Computed values

formula & space group & system & method & ΔV/V [%] \\
\hline
LiNiOS & R3m & under 4 GPa & DFT (PBEsol) & -4.484 \\